Simulation summary

formula, space group, theory, volume [Å³ per atom]
CsAuCl₄, "C2/c, #15", r2SCAN+rVV10, 30.1